compound & space group & functional & formation enthalpy [eV per atom] \\
\hline
tetragonal ordered PtIn$_{0.75}$Al$_{0.25}$ & I4/mmm & HSE06 & -0.67 \\